Simulation summary

Formula & Space group & System & Functional & Remark & Result \\
\hline
kesterite-type copper zinc silicon selenide & - & mobile holes (h⁺) & HSE06 + SOC & - & (PF/τ)_max (300 K, abs(S) ≥ 100 μV/K) 11 ×10¹⁰ W/(m K² s) \\
B2K3Nb3O12 & P31m, no. 157 & conduction electrons & r2SCAN + SOC & - & (PF/τ)_max (300 K, abs(S) ≥ 100 μV/K) 4.3 ×10¹⁰ W/(m K² s) \\
Ge2NaO6Sc pyroxene & - & conduction electrons & HSE06 + SOC & - & maximum power factor per unit relaxation time (PF/τ) at 300 K 2.8 ×10¹⁰ W/(m K² s); maximum power factor per unit relaxation time (PF/τ) at 600 K 7.8 ×10¹⁰ W/(m K² s); maximum power factor per unit relaxation time (PF/τ) at 900 K 14 ×10¹⁰ W/(m K² s) \\
strontium dioxide (SrO2) & C2/c, no. 15 & mobile holes (h⁺) & r2SCAN + SOC & - & maximum power factor per unit relaxation time (PF/τ) at 300 K 30 ×10¹⁰ W/(m K² s); maximum power factor per unit relaxation time (PF/τ) at 600 K 37 ×10¹⁰ W/(m K² s); maximum power factor per unit relaxation time (PF/τ) at 900 K 37 ×10¹⁰ W/(m K² s) \\
Sr5As4 & Cmce & holes & r2SCAN + SOC & The undoped crystal's own electrons and holes change the coefficient by 10 μV/K or more up to 10¹⁸ per cm³ at 600 K and up to 10¹⁹ at 900 K, and the second set's often at heavier doping and lower temperature too. Those values hang on the gap, and on giving electrons and holes the same relaxation time. r2SCAN usually makes a gap too narrow. HSE06 gives these bands a gap of 1.03 eV & maximum power factor per unit relaxation time (PF/τ) at 300 K 7.0 ×10¹⁰ W/(m K² s); maximum power factor per unit relaxation time (PF/τ) at 600 K 12 ×10¹⁰ W/(m K² s); maximum power factor per unit relaxation time (PF/τ) at 900 K 15 ×10¹⁰ W/(m K² s) \\
AgLa3S7Sn & P6_3, no. 173 & mobile holes (h⁺) & r2SCAN + SOC & - & maximum power factor per unit relaxation time (PF/τ) at 300 K 7.9 ×10¹⁰ W/(m K² s); maximum power factor per unit relaxation time (PF/τ) at 600 K 14 ×10¹⁰ W/(m K² s); maximum power factor per unit relaxation time (PF/τ) at 900 K 15 ×10¹⁰ W/(m K² s) \\
O7Sc3V & C222_1, no. 20 & conduction electrons & r2SCAN + SOC & - & maximum power factor per unit relaxation time (PF/τ) at 300 K 8.9 ×10¹⁰ W/(m K² s); maximum power factor per unit relaxation time (PF/τ) at 600 K 19 ×10¹⁰ W/(m K² s); maximum power factor per unit relaxation time (PF/τ) at 900 K 25 ×10¹⁰ W/(m K² s) \\
titanium(IV) carbonate (Ti(CO3)2) & P2_1/c, no. 14 & conduction electrons & HSE06 + SOC & - & maximum power factor per unit relaxation time (PF/τ) at 300 K 4.0 ×10¹⁰ W/(m K² s); maximum power factor per unit relaxation time (PF/τ) at 600 K 11 ×10¹⁰ W/(m K² s); maximum power factor per unit relaxation time (PF/τ) at 900 K 19 ×10¹⁰ W/(m K² s) \\